Relaxed structures from a DFT study of SiH2(NEt2)2 adsorbed on fluorinated rutile TiO2(110), with 5.2 terminal F and 5.2 bridging F per nm²

They can include metastable forms and reference structures, such as a clean host or a free molecule. Learned potentials proposed many of the starting structures, and made any amorphous part.

A slab (C8F16H38N2O96SiTi48), relaxed in r2SCAN+rVV10 with the first 72 atoms held:
209
Lattice="13.4659 0 0 -6.2412 11.3637 0 0 0 35" pbc="T T F"
H 0.753 0.41 5
H 3.339 1.83 5
H 5.926 3.251 5
H 8.512 4.671 5
H -2.368 6.092 5
H 0.219 7.512 5
H 2.805 8.933 5
H 5.391 10.353 5
H 6.344 0.696 5.433
O 2.668 1.247 5.391
H 8.93 2.116 5.433
O 5.254 2.667 5.391
H 11.517 3.537 5.433
O 7.84 4.088 5.391
H 0.637 4.957 5.433
O 10.427 5.508 5.391
H 3.223 6.378 5.433
O -0.453 6.929 5.391
H 5.81 7.798 5.433
O 2.134 8.349 5.391
H 8.396 9.219 5.433
O 4.72 9.77 5.391
H -2.483 10.639 5.433
O 7.306 11.19 5.391
O 6.733 0 6.001
O 9.319 1.421 6.001
O -1.56 2.841 6.001
O 1.026 4.261 6.001
O 3.612 5.682 6.001
O 6.199 7.102 6.001
O -4.681 8.523 6.001
O -2.095 9.943 6.001
Ti 0 0 7.27
O 11.562 0.402 7.27
Ti 8.026 0.71 7.27
O 4.49 1.019 7.27
Ti 2.586 1.42 7.27
O 0.682 1.822 7.27
Ti 10.612 2.131 7.27
O 7.077 2.439 7.27
Ti 5.173 2.841 7.27
O 3.269 3.243 7.27
Ti -0.267 3.551 7.27
O 9.663 3.86 7.27
Ti 7.759 4.261 7.27
O 5.855 4.663 7.27
Ti 2.319 4.972 7.27
O -1.217 5.28 7.27
Ti -3.121 5.682 7.27
O 8.441 6.084 7.27
Ti 4.905 6.392 7.27
O 1.37 6.7 7.27
Ti -0.534 7.102 7.27
O -2.438 7.504 7.27
Ti 7.492 7.813 7.27
O 3.956 8.121 7.27
Ti 2.052 8.523 7.27
O 0.148 8.925 7.27
Ti -3.388 9.233 7.27
O 6.542 9.541 7.27
Ti 4.638 9.943 7.27
O 2.735 10.345 7.27
Ti -0.801 10.654 7.27
O -4.337 10.962 7.27
O 6.733 0 8.538
O 9.319 1.421 8.538
O -1.56 2.841 8.538
O 1.026 4.261 8.538
O 3.612 5.682 8.538
O 6.199 7.102 8.538
O -4.681 8.523 8.538
O -2.095 9.943 8.538
O 2.607 1.409 9.293
O 5.194 2.829 9.293
O 7.781 4.25 9.293
O -3.099 5.671 9.293
O -0.513 7.09 9.293
O 2.072 8.511 9.294
O 4.658 9.931 9.294
O -6.22 11.352 9.294
O 4.849 0.375 10.549
O 11.227 1.022 10.536
Ti 9.324 1.405 10.478
O 7.436 1.796 10.549
O 0.347 2.442 10.536
Ti 11.909 2.825 10.477
O 10.022 3.216 10.549
O 2.934 3.863 10.536
Ti 1.03 4.245 10.474
O -0.858 4.637 10.548
O 5.52 5.284 10.535
Ti 3.618 5.666 10.475
O 1.729 6.058 10.549
O 8.106 6.704 10.537
Ti 6.203 7.087 10.478
O 4.315 7.478 10.549
O -2.774 8.124 10.536
Ti 8.789 8.507 10.477
O 6.901 8.898 10.548
O -0.187 9.544 10.535
Ti -2.09 9.926 10.474
O -3.979 10.318 10.549
O 2.4 10.965 10.536
Ti 0.497 11.348 10.476
Ti 1.258 0.671 10.577
Ti 3.843 2.091 10.573
Ti 6.428 3.511 10.576
Ti 9.012 4.929 10.577
Ti -1.864 6.352 10.566
Ti 0.731 7.777 10.567
Ti 3.318 9.198 10.578
Ti 5.9 10.616 10.576
O 2.6 1.415 11.835
O 5.186 2.836 11.836
O 7.772 4.256 11.836
O -3.106 5.676 11.836
O -0.52 7.097 11.836
O 2.065 8.517 11.837
O 4.651 9.937 11.836
O -6.229 11.358 11.835
O 9.336 1.407 12.526
O -1.548 2.825 12.525
O 1.039 4.247 12.519
O 3.633 5.67 12.521
O 6.214 7.091 12.527
O -4.67 8.509 12.525
O -2.081 9.928 12.52
O 0.509 11.353 12.521
Ti 8.011 0.76 13.703
Ti 10.59 2.182 13.711
Ti -0.291 3.599 13.697
Ti 2.304 5.017 13.684
Ti 4.889 6.444 13.706
Ti 7.47 7.863 13.711
Ti -3.413 9.285 13.697
Ti -0.822 10.707 13.687
O 11.561 0.419 13.818
O 4.522 0.98 13.783
O 0.682 1.84 13.812
O 7.107 2.399 13.789
O 3.269 3.262 13.809
O 9.693 3.819 13.785
O 5.854 4.681 13.816
O -1.183 5.241 13.786
O 8.44 6.102 13.813
O 1.401 6.659 13.786
O -2.439 7.523 13.812
O 3.984 8.081 13.789
O 0.146 8.943 13.811
O 6.572 9.502 13.79
O 2.733 10.361 13.812
O -4.306 10.925 13.784
Ti -0.017 0.04 13.902
Ti 2.571 1.46 13.897
Ti 5.16 2.88 13.896
Ti 7.745 4.299 13.904
Ti -3.137 5.725 13.883
Ti -0.548 7.141 13.867
Ti 2.038 8.56 13.888
Ti 4.624 9.983 13.904
F 9.329 1.412 15.03
F -1.546 2.838 15.03
F 1.048 4.245 15.02
F 3.619 5.678 15.025
F 6.209 7.095 15.032
F -4.664 8.518 15.03
F -2.086 9.945 15.024
F 0.507 11.348 15.023
F 2.625 1.38 15.666
F 5.2 2.793 15.666
F 7.794 4.217 15.667
F -3.087 5.63 15.656
F -0.498 7.065 15.655
F 2.074 8.482 15.667
F 4.665 9.895 15.668
F -6.2 11.321 15.666
H 1.326 5.826 16.776
H -0.533 9.235 16.776
H -2.797 8.783 17.099
H 5.715 0.366 17.177
H -0.023 3.925 17.223
H -1.21 5.233 17.195
H 3.489 4.66 17.275
H -2.381 7.116 17.493
C 1.832 5.95 17.738
H 2.445 6.849 17.653
C -0.241 9.672 17.737
H 0.844 9.784 17.707
C -0.747 4.474 17.824
H -1.992 10.979 17.785
C -2.789 8.041 17.897
C -0.911 11.031 17.92
H 2.142 3.805 18.012
C 2.71 4.736 18.033
H -1.518 3.768 18.137
H -3.823 7.865 18.197
N 0.836 6.179 18.778
N -0.566 8.743 18.816
H 5.542 0.073 18.911
H 3.188 4.833 19.01
C -0.097 5.091 19.055
C -1.981 8.526 19.093
H 1.927 8.428 19.445
Si 0.634 7.724 19.54
H -2.404 9.469 19.463
H 0.444 4.31 19.609
H -0.863 5.472 19.735
H -2.055 7.81 19.916
H 0.154 7.443 20.912

A slab (C8F16H38N2O96SiTi48, net moment 1.4 μB), relaxed in r2SCAN+rVV10 with the first 72 atoms held:
209
Lattice="13.4659 0 0 -6.2412 11.3637 0 0 0 35" pbc="T T F"
H 0.753 0.41 5
H 3.339 1.83 5
H 5.926 3.251 5
H 8.512 4.671 5
H -2.368 6.092 5
H 0.219 7.512 5
H 2.805 8.933 5
H 5.391 10.353 5
H 6.344 0.696 5.433
O 2.668 1.247 5.391
H 8.93 2.116 5.433
O 5.254 2.667 5.391
H 11.517 3.537 5.433
O 7.84 4.088 5.391
H 0.637 4.957 5.433
O 10.427 5.508 5.391
H 3.223 6.378 5.433
O -0.453 6.929 5.391
H 5.81 7.798 5.433
O 2.134 8.349 5.391
H 8.396 9.219 5.433
O 4.72 9.77 5.391
H -2.483 10.639 5.433
O 7.306 11.19 5.391
O 6.733 0 6.001
O 9.319 1.421 6.001
O -1.56 2.841 6.001
O 1.026 4.261 6.001
O 3.612 5.682 6.001
O 6.199 7.102 6.001
O -4.681 8.523 6.001
O -2.095 9.943 6.001
Ti 0 0 7.27
O 11.562 0.402 7.27
Ti 8.026 0.71 7.27
O 4.49 1.019 7.27
Ti 2.586 1.42 7.27
O 0.682 1.822 7.27
Ti 10.612 2.131 7.27
O 7.077 2.439 7.27
Ti 5.173 2.841 7.27
O 3.269 3.243 7.27
Ti -0.267 3.551 7.27
O 9.663 3.86 7.27
Ti 7.759 4.261 7.27
O 5.855 4.663 7.27
Ti 2.319 4.972 7.27
O -1.217 5.28 7.27
Ti -3.121 5.682 7.27
O 8.441 6.084 7.27
Ti 4.905 6.392 7.27
O 1.37 6.7 7.27
Ti -0.534 7.102 7.27
O -2.438 7.504 7.27
Ti 7.492 7.813 7.27
O 3.956 8.121 7.27
Ti 2.052 8.523 7.27
O 0.148 8.925 7.27
Ti -3.388 9.233 7.27
O 6.542 9.541 7.27
Ti 4.638 9.943 7.27
O 2.735 10.345 7.27
Ti -0.801 10.654 7.27
O -4.337 10.962 7.27
O 6.733 0 8.538
O 9.319 1.421 8.538
O -1.56 2.841 8.538
O 1.026 4.261 8.538
O 3.612 5.682 8.538
O 6.199 7.102 8.538
O -4.681 8.523 8.538
O -2.095 9.943 8.538
O 2.608 1.41 9.294
O 5.193 2.828 9.294
O 7.78 4.25 9.292
O -3.1 5.67 9.293
O -0.512 7.091 9.292
O 2.072 8.511 9.293
O 4.66 9.931 9.292
O -6.221 11.351 9.294
O 4.849 0.375 10.55
O 11.226 1.02 10.535
Ti 9.323 1.403 10.479
O 7.435 1.795 10.549
O 0.347 2.441 10.535
Ti 11.908 2.825 10.477
O 10.021 3.215 10.548
O 2.934 3.863 10.536
Ti 1.029 4.245 10.473
O -0.858 4.636 10.547
O 5.521 5.282 10.534
Ti 3.617 5.667 10.473
O 1.729 6.056 10.548
O 8.108 6.704 10.537
Ti 6.204 7.086 10.476
O 4.316 7.478 10.546
O -2.773 8.124 10.536
Ti 8.79 8.508 10.478
O 6.901 8.897 10.549
O -0.186 9.544 10.537
Ti -2.09 9.928 10.48
O -3.978 10.319 10.549
O 2.399 10.963 10.536
Ti 0.495 11.349 10.48
Ti 1.258 0.671 10.586
Ti 3.845 2.092 10.567
Ti 6.431 3.511 10.578
Ti 9.019 4.932 10.569
Ti -1.864 6.351 10.577
Ti 0.727 7.774 10.565
Ti 3.311 9.193 10.58
Ti 5.902 10.616 10.563
O 2.601 1.411 11.837
O 5.189 2.834 11.838
O 7.775 4.251 11.833
O -3.103 5.672 11.835
O -0.52 7.095 11.835
O 2.071 8.508 11.835
O 4.652 9.934 11.834
O -6.225 11.352 11.836
O 9.335 1.399 12.527
O -1.547 2.82 12.522
O 1.04 4.242 12.515
O 3.636 5.667 12.519
O 6.218 7.082 12.523
O -4.661 8.509 12.525
O -2.078 9.926 12.529
O 0.507 11.347 12.526
Ti 8.073 0.631 13.708
Ti 10.657 2.051 13.709
Ti -0.224 3.467 13.693
Ti 2.371 4.891 13.677
Ti 4.958 6.316 13.701
Ti 7.547 7.739 13.695
Ti -3.333 9.154 13.714
Ti -0.749 10.573 13.708
O 11.564 0.415 13.79
O 4.521 0.978 13.818
O 0.68 1.833 13.786
O 7.104 2.393 13.805
O 3.272 3.26 13.78
O 9.701 3.817 13.798
O 5.862 4.681 13.796
O -1.18 5.237 13.81
O 8.444 6.096 13.794
O 1.4 6.652 13.808
O -2.441 7.516 13.786
O 3.99 8.075 13.802
O 0.159 8.941 13.788
O 6.574 9.498 13.805
O 2.729 10.352 13.792
O -4.303 10.922 13.819
Ti 2.63 1.352 13.892
Ti 5.216 2.774 13.894
Ti 7.803 4.193 13.885
Ti -3.079 5.614 13.899
Ti -0.489 7.033 13.875
Ti 2.097 8.457 13.898
Ti 4.684 9.876 13.876
Ti -6.199 11.3 13.903
F 9.335 1.404 15.029
F -1.54 2.825 15.027
F 1.051 4.231 15.012
F 3.627 5.662 15.03
F 6.213 7.095 15.026
F -4.668 8.504 15.03
F -2.074 9.923 15.032
F 0.508 11.347 15.031
F -0.542 7.148 15.648
F -0.006 0.011 15.67
F 2.574 1.473 15.663
F 5.161 2.884 15.667
F 7.789 4.246 15.654
F -3.108 5.691 15.668
F 2.073 8.498 15.674
F 4.627 9.951 15.65
H 1.487 5.933 16.686
H 2.56 3.821 16.909
H 4.871 7.631 17.111
H 5.983 5.079 17.344
H -0.831 5.34 17.262
H 6.939 6.561 17.325
H 0.175 3.895 17.385
C 1.216 5.775 17.735
C -0.016 4.876 17.818
C 2.912 3.967 17.931
H 4.001 4.052 17.872
C 6.638 5.716 17.941
H 5.448 9.924 17.878
H 0.988 6.759 18.15
C 4.633 7.958 18.129
H 3.606 8.332 18.095
H 7.535 5.141 18.172
H 2.995 1.865 18.338
N 2.358 5.22 18.449
H 6.627 8.762 18.469
C 5.584 9.074 18.543
H 1.471 2.613 18.832
C 2.55 2.754 18.785
H -0.326 4.744 18.857
N 4.674 6.819 19.046
C 5.966 6.165 19.23
H 5.387 9.389 19.57
Si 3.217 6.129 19.656
H 2.93 2.863 19.802
H 6.63 6.858 19.764
H 5.812 5.311 19.893
H 2.301 7.21 20.075
H 3.623 5.206 20.737

A slab (C8F16H38N2O96SiTi48, net moment 2 μB), relaxed in r2SCAN+rVV10 with the first 72 atoms held:
209
Lattice="13.4659 0 0 -6.2412 11.3637 0 0 0 35" pbc="T T F"
H 0.753 0.41 5
H 3.339 1.83 5
H 5.926 3.251 5
H 8.512 4.671 5
H -2.368 6.092 5
H 0.219 7.512 5
H 2.805 8.933 5
H 5.391 10.353 5
H 6.344 0.696 5.433
O 2.668 1.247 5.391
H 8.93 2.116 5.433
O 5.254 2.667 5.391
H 11.517 3.537 5.433
O 7.84 4.088 5.391
H 0.637 4.957 5.433
O 10.427 5.508 5.391
H 3.223 6.378 5.433
O -0.453 6.929 5.391
H 5.81 7.798 5.433
O 2.134 8.349 5.391
H 8.396 9.219 5.433
O 4.72 9.77 5.391
H -2.483 10.639 5.433
O 7.306 11.19 5.391
O 6.733 0 6.001
O 9.319 1.421 6.001
O -1.56 2.841 6.001
O 1.026 4.261 6.001
O 3.612 5.682 6.001
O 6.199 7.102 6.001
O -4.681 8.523 6.001
O -2.095 9.943 6.001
Ti 0 0 7.27
O 11.562 0.402 7.27
Ti 8.026 0.71 7.27
O 4.49 1.019 7.27
Ti 2.586 1.42 7.27
O 0.682 1.822 7.27
Ti 10.612 2.131 7.27
O 7.077 2.439 7.27
Ti 5.173 2.841 7.27
O 3.269 3.243 7.27
Ti -0.267 3.551 7.27
O 9.663 3.86 7.27
Ti 7.759 4.261 7.27
O 5.855 4.663 7.27
Ti 2.319 4.972 7.27
O -1.217 5.28 7.27
Ti -3.121 5.682 7.27
O 8.441 6.084 7.27
Ti 4.905 6.392 7.27
O 1.37 6.7 7.27
Ti -0.534 7.102 7.27
O -2.438 7.504 7.27
Ti 7.492 7.813 7.27
O 3.956 8.121 7.27
Ti 2.052 8.523 7.27
O 0.148 8.925 7.27
Ti -3.388 9.233 7.27
O 6.542 9.541 7.27
Ti 4.638 9.943 7.27
O 2.735 10.345 7.27
Ti -0.801 10.654 7.27
O -4.337 10.962 7.27
O 6.733 0 8.538
O 9.319 1.421 8.538
O -1.56 2.841 8.538
O 1.026 4.261 8.538
O 3.612 5.682 8.538
O 6.199 7.102 8.538
O -4.681 8.523 8.538
O -2.095 9.943 8.538
O 2.606 1.41 9.292
O 5.205 2.837 9.291
O 7.775 4.25 9.316
O -3.102 5.671 9.309
O -0.518 7.091 9.311
O 2.071 8.513 9.308
O 4.656 9.932 9.32
O 7.231 11.346 9.292
O 4.845 0.385 10.541
Ti 1.24 0.661 10.469
O 11.232 1.02 10.547
Ti 9.334 1.41 10.469
Ti 3.957 2.153 10.453
O 0.353 2.437 10.534
Ti -1.549 2.832 10.469
O 2.94 3.857 10.532
Ti 1.042 4.248 10.469
O 5.522 5.28 10.549
Ti 3.626 5.672 10.472
O 8.11 6.706 10.545
Ti 6.211 7.092 10.471
O -2.773 8.126 10.544
Ti -4.671 8.512 10.469
Ti 3.335 9.209 10.55
O -0.185 9.548 10.545
Ti -2.085 9.936 10.464
O -3.98 10.329 10.541
O 2.399 10.966 10.544
Ti 0.505 11.357 10.465
O 7.436 1.803 10.558
O 10.023 3.22 10.553
Ti 6.567 3.587 10.615
O -0.856 4.639 10.556
Ti 9.123 4.991 10.587
O 1.73 6.06 10.555
Ti -1.782 6.398 10.576
O 4.315 7.48 10.556
Ti 0.774 7.803 10.614
O 6.899 8.903 10.558
Ti 5.889 10.611 10.653
O 2.601 1.417 11.802
O 5.171 2.819 11.847
O -0.52 7.097 11.849
O 2.065 8.516 11.848
O -6.21 11.358 11.84
O 7.775 4.259 11.861
O -3.107 5.676 11.85
O 4.649 9.938 11.864
O 9.342 1.407 12.533
O -1.548 2.827 12.53
O 1.046 4.249 12.526
O 3.627 5.665 12.533
O 6.213 7.09 12.534
O -4.669 8.52 12.533
O -2.086 9.934 12.523
O 0.5 11.362 12.526
Ti 2.594 1.417 13.569
Ti 8.046 0.706 13.707
Ti 10.623 2.132 13.721
Ti -0.259 3.551 13.698
Ti 2.327 4.978 13.713
Ti 4.919 6.385 13.716
Ti 7.502 7.8 13.721
Ti -3.377 9.214 13.704
Ti -0.779 10.627 13.686
O 11.578 0.425 13.845
O 4.476 0.974 13.841
O 0.696 1.844 13.808
O 7.103 2.398 13.812
Ti 5.177 2.827 13.805
O 3.253 3.241 13.829
O 9.69 3.818 13.831
O 5.845 4.671 13.832
O -1.181 5.244 13.815
O 8.434 6.102 13.838
O 1.4 6.659 13.822
O -2.441 7.53 13.822
O 3.988 8.084 13.835
O 0.139 8.949 13.81
O 6.577 9.51 13.828
O 2.734 10.369 13.829
O -4.276 10.952 13.832
Ti -3.113 5.673 13.922
Ti -0.523 7.091 13.934
Ti 2.075 8.52 13.919
Ti -6.226 11.359 13.887
Ti 7.765 4.249 13.956
Ti 4.655 9.938 13.955
F 0.483 11.36 15.046
F 9.325 1.41 15.052
F -1.531 2.834 15.051
F 1.042 4.243 15.054
F 3.625 5.657 15.054
F 6.211 7.093 15.051
F -4.663 8.534 15.051
F -2.073 9.945 15.056
F 5.185 2.774 15.677
F 7.762 4.224 15.726
F -3.091 5.669 15.694
F -0.519 7.104 15.704
F 2.042 8.527 15.693
F 4.665 9.944 15.727
F -6.124 11.359 15.695
F 2.456 1.514 15.842
H 4.566 1.874 16.878
H 0.753 2.851 17.065
H -3.515 10.651 17.119
Si 2.514 0.729 17.242
H 6.836 1.414 17.224
H -1.179 10.916 17.198
H -0.592 1.813 17.437
H 4.304 4.144 17.478
N 4.195 1.386 17.727
H 2.639 3.655 17.802
C 0.308 2.26 17.867
H 6.739 10.438 17.923
C 5.177 0.274 18.008
H 1.033 11.262 18
C 6.612 0.761 18.069
N 1.252 1.187 18.227
C 3.632 3.754 18.242
H -0.694 3.969 18.683
C 4.147 2.442 18.798
H 12.114 0.261 18.894
C 6.699 10.913 18.903
H -1.376 11.149 18.935
H 6.842 1.288 18.994
C -0.049 3.162 19.035
H 3.562 4.486 19.047
C 0.795 0.224 19.241
H 5.161 2.564 19.176
H -4.668 10.823 19.351
H 0.844 3.607 19.48
H 3.515 2.063 19.603
H 6.473 10.154 19.654
H -0.587 2.622 19.815
H 0.733 0.729 20.212

A slab (F16H16O96Ti48), relaxed in r2SCAN+rVV10 with the first 72 atoms held:
176
Lattice="13.4659 0 0 -6.2412 11.3637 0 0 0 28" pbc="T T F"
H 0.753 0.41 5
H 3.339 1.83 5
H 5.926 3.251 5
H 8.512 4.671 5
H -2.368 6.092 5
H 0.219 7.512 5
H 2.805 8.933 5
H 5.391 10.353 5
H 6.344 0.696 5.433
O 2.668 1.247 5.391
H 8.93 2.116 5.433
O 5.254 2.667 5.391
H 11.517 3.537 5.433
O 7.84 4.088 5.391
H 0.637 4.957 5.433
O 10.427 5.508 5.391
H 3.223 6.378 5.433
O -0.453 6.929 5.391
H 5.81 7.798 5.433
O 2.134 8.349 5.391
H 8.396 9.219 5.433
O 4.72 9.77 5.391
H -2.483 10.639 5.433
O 7.306 11.19 5.391
O 6.733 0 6.001
O 9.319 1.421 6.001
O -1.56 2.841 6.001
O 1.026 4.261 6.001
O 3.612 5.682 6.001
O 6.199 7.102 6.001
O -4.681 8.523 6.001
O -2.095 9.943 6.001
Ti 0 0 7.27
O 11.562 0.402 7.27
Ti 8.026 0.71 7.27
O 4.49 1.019 7.27
Ti 2.586 1.42 7.27
O 0.682 1.822 7.27
Ti 10.612 2.131 7.27
O 7.077 2.439 7.27
Ti 5.173 2.841 7.27
O 3.269 3.243 7.27
Ti -0.267 3.551 7.27
O 9.663 3.86 7.27
Ti 7.759 4.261 7.27
O 5.855 4.663 7.27
Ti 2.319 4.972 7.27
O -1.217 5.28 7.27
Ti -3.121 5.682 7.27
O 8.441 6.084 7.27
Ti 4.905 6.392 7.27
O 1.37 6.7 7.27
Ti -0.534 7.102 7.27
O -2.438 7.504 7.27
Ti 7.492 7.813 7.27
O 3.956 8.121 7.27
Ti 2.052 8.523 7.27
O 0.148 8.925 7.27
Ti -3.388 9.233 7.27
O 6.542 9.541 7.27
Ti 4.638 9.943 7.27
O 2.735 10.345 7.27
Ti -0.801 10.654 7.27
O -4.337 10.962 7.27
O 6.733 0 8.538
O 9.319 1.421 8.538
O -1.56 2.841 8.538
O 1.026 4.261 8.538
O 3.612 5.682 8.538
O 6.199 7.102 8.538
O -4.681 8.523 8.538
O -2.095 9.943 8.538
O 2.609 1.409 9.28
O 5.196 2.829 9.28
O 7.782 4.25 9.28
O -3.098 5.67 9.28
O -0.511 7.091 9.28
O 2.075 8.511 9.28
O 4.661 9.932 9.28
O -6.218 11.352 9.28
O 4.849 0.374 10.543
O 11.226 1.022 10.531
Ti 9.319 1.401 10.499
O 7.435 1.794 10.543
O 0.346 2.443 10.531
Ti 11.905 2.821 10.498
O 10.022 3.215 10.543
O 2.933 3.863 10.531
Ti 1.026 4.242 10.498
O -0.858 4.635 10.543
O 5.519 5.284 10.531
Ti 3.612 5.662 10.499
O 1.728 6.056 10.543
O 8.105 6.704 10.531
Ti 6.198 7.083 10.498
O 4.315 7.476 10.543
O -2.775 8.124 10.531
Ti 8.785 8.503 10.498
O 6.901 8.897 10.543
O -0.188 9.545 10.531
Ti -2.095 9.924 10.498
O -3.978 10.317 10.543
O 2.398 10.965 10.531
Ti 0.491 11.344 10.499
Ti 1.254 0.667 10.574
Ti 3.84 2.088 10.573
Ti 6.426 3.509 10.573
Ti 9.012 4.929 10.573
Ti -1.867 6.349 10.573
Ti 0.72 7.77 10.573
Ti 3.306 9.19 10.573
Ti 5.892 10.611 10.572
O 2.599 1.413 11.821
O 5.185 2.834 11.821
O 7.771 4.255 11.821
O -3.108 5.675 11.821
O -0.522 7.096 11.821
O 2.064 8.516 11.821
O 4.65 9.937 11.821
O -6.229 11.357 11.821
O 9.333 1.406 12.522
O -1.547 2.827 12.521
O 1.04 4.248 12.521
O 3.626 5.668 12.522
O 6.212 7.088 12.521
O -4.667 8.508 12.522
O -2.081 9.929 12.522
O 0.505 11.349 12.522
Ti 7.999 0.768 13.713
Ti 10.585 2.189 13.713
Ti -0.295 3.611 13.712
Ti 2.292 5.031 13.713
Ti 4.879 6.451 13.713
Ti 7.465 7.871 13.712
Ti -3.415 9.292 13.713
Ti -0.829 10.712 13.713
O 11.559 0.42 13.803
O 4.52 0.978 13.773
O 0.68 1.84 13.804
O 7.107 2.399 13.773
O 3.266 3.26 13.804
O 9.693 3.819 13.773
O 5.852 4.681 13.804
O -1.187 5.24 13.773
O 8.439 6.101 13.803
O 1.399 6.66 13.774
O -2.441 7.522 13.804
O 3.986 8.081 13.774
O 0.146 8.943 13.804
O 6.572 9.501 13.773
O 2.732 10.363 13.803
O -4.308 10.921 13.773
Ti -0.021 0.047 13.903
Ti 2.566 1.468 13.903
Ti 5.152 2.888 13.903
Ti 7.739 4.307 13.903
Ti -3.142 5.729 13.903
Ti -0.555 7.15 13.902
Ti 2.032 8.57 13.904
Ti 4.619 9.99 13.903
F 9.329 1.413 15.02
F -1.55 2.834 15.02
F 1.036 4.255 15.019
F 3.622 5.675 15.02
F 6.209 7.095 15.02
F -4.671 8.516 15.02
F -2.084 9.936 15.02
F 0.502 11.357 15.02
F 2.624 1.367 15.654
F 5.21 2.788 15.654
F 7.796 4.21 15.654
F -3.084 5.629 15.654
F -0.498 7.05 15.653
F 2.089 8.471 15.655
F 4.674 9.892 15.654
F -6.205 11.312 15.654

A slab (F16H16O96Ti48), relaxed in r2SCAN+rVV10 with the first 72 atoms held:
176
Lattice="13.4659 0 0 -6.2412 11.3637 0 0 0 28" pbc="T T F"
H 0.753 0.41 5
H 3.339 1.83 5
H 5.926 3.251 5
H 8.512 4.671 5
H -2.368 6.092 5
H 0.219 7.512 5
H 2.805 8.933 5
H 5.391 10.353 5
H 6.344 0.696 5.433
O 2.668 1.247 5.391
H 8.93 2.116 5.433
O 5.254 2.667 5.391
H 11.517 3.537 5.433
O 7.84 4.088 5.391
H 0.637 4.957 5.433
O 10.427 5.508 5.391
H 3.223 6.378 5.433
O -0.453 6.929 5.391
H 5.81 7.798 5.433
O 2.134 8.349 5.391
H 8.396 9.219 5.433
O 4.72 9.77 5.391
H -2.483 10.639 5.433
O 7.306 11.19 5.391
O 6.733 0 6.001
O 9.319 1.421 6.001
O -1.56 2.841 6.001
O 1.026 4.261 6.001
O 3.612 5.682 6.001
O 6.199 7.102 6.001
O -4.681 8.523 6.001
O -2.095 9.943 6.001
Ti 0 0 7.27
O 11.562 0.402 7.27
Ti 8.026 0.71 7.27
O 4.49 1.019 7.27
Ti 2.586 1.42 7.27
O 0.682 1.822 7.27
Ti 10.612 2.131 7.27
O 7.077 2.439 7.27
Ti 5.173 2.841 7.27
O 3.269 3.243 7.27
Ti -0.267 3.551 7.27
O 9.663 3.86 7.27
Ti 7.759 4.261 7.27
O 5.855 4.663 7.27
Ti 2.319 4.972 7.27
O -1.217 5.28 7.27
Ti -3.121 5.682 7.27
O 8.441 6.084 7.27
Ti 4.905 6.392 7.27
O 1.37 6.7 7.27
Ti -0.534 7.102 7.27
O -2.438 7.504 7.27
Ti 7.492 7.813 7.27
O 3.956 8.121 7.27
Ti 2.052 8.523 7.27
O 0.148 8.925 7.27
Ti -3.388 9.233 7.27
O 6.542 9.541 7.27
Ti 4.638 9.943 7.27
O 2.735 10.345 7.27
Ti -0.801 10.654 7.27
O -4.337 10.962 7.27
O 6.733 0 8.538
O 9.319 1.421 8.538
O -1.56 2.841 8.538
O 1.026 4.261 8.538
O 3.612 5.682 8.538
O 6.199 7.102 8.538
O -4.681 8.523 8.538
O -2.095 9.943 8.538
O 2.605 1.409 9.28
O 5.193 2.829 9.28
O 7.778 4.25 9.279
O -3.1 5.67 9.28
O -0.516 7.091 9.278
O 2.071 8.511 9.279
O 4.657 9.932 9.279
O -6.221 11.352 9.279
O 4.851 0.376 10.542
O 11.231 1.027 10.531
Ti 9.337 1.4 10.496
O 7.441 1.798 10.543
O 0.347 2.445 10.532
Ti -1.554 2.839 10.496
O 10.024 3.216 10.542
O 2.937 3.868 10.532
Ti 1.043 4.242 10.496
O -0.853 4.639 10.542
O 5.52 5.286 10.531
Ti 3.619 5.68 10.497
O 1.73 6.057 10.542
O 8.11 6.709 10.531
Ti 6.216 7.082 10.496
O 4.32 7.48 10.542
O -2.773 8.127 10.531
Ti -4.674 8.521 10.496
O 6.903 8.899 10.542
O -0.183 9.55 10.531
Ti -2.078 9.923 10.496
O -3.973 10.321 10.543
O 2.399 10.968 10.531
Ti 0.499 11.362 10.497
Ti 1.329 0.71 10.569
Ti 3.914 2.13 10.575
Ti 6.501 3.55 10.567
Ti 9.087 4.971 10.576
Ti -1.792 6.391 10.567
Ti 0.795 7.813 10.574
Ti 3.381 9.233 10.57
Ti 5.968 10.653 10.573
O 2.602 1.416 11.816
O 5.188 2.835 11.816
O 7.775 4.257 11.816
O -3.105 5.676 11.815
O -0.518 7.098 11.814
O 2.068 8.517 11.815
O 4.654 9.938 11.815
O -6.225 11.359 11.815
O 9.337 1.41 12.522
O -1.543 2.828 12.522
O 1.044 4.25 12.522
O 3.63 5.669 12.522
O 6.215 7.093 12.522
O -4.664 8.51 12.522
O -2.077 9.931 12.522
O 0.509 11.351 12.522
Ti 8.036 0.713 13.713
Ti 10.622 2.135 13.715
Ti -0.248 3.538 13.712
Ti 2.334 4.965 13.714
Ti 4.918 6.39 13.713
Ti 7.504 7.811 13.714
Ti -3.375 9.232 13.713
Ti -0.784 10.643 13.714
O 11.563 0.424 13.793
O 4.523 0.978 13.786
O 0.681 1.845 13.789
O 7.111 2.398 13.783
O 3.268 3.264 13.791
O 9.696 3.818 13.784
O 5.854 4.685 13.791
O -1.184 5.24 13.785
O 8.44 6.106 13.791
O 1.404 6.659 13.785
O -2.439 7.524 13.79
O 3.989 8.081 13.785
O 0.148 8.947 13.789
O 6.576 9.502 13.785
O 2.733 10.366 13.791
O -4.302 10.92 13.783
Ti 2.603 1.411 13.902
Ti 5.187 2.834 13.902
Ti 7.771 4.265 13.9
Ti -3.101 5.681 13.902
Ti -0.52 7.091 13.9
Ti 2.066 8.516 13.902
Ti 4.644 9.944 13.902
Ti -6.234 11.355 13.901
F 9.335 1.411 15.022
F -1.545 2.834 15.022
F 1.041 4.252 15.021
F 3.628 5.674 15.022
F 6.214 7.093 15.022
F -4.665 8.515 15.022
F -2.079 9.933 15.022
F 0.507 11.356 15.022
F 2.603 1.404 15.656
F 5.195 2.825 15.656
F 7.78 4.243 15.654
F -3.103 5.665 15.656
F -0.513 7.09 15.654
F 2.07 8.507 15.657
F 4.66 9.927 15.656
F -6.213 11.351 15.655
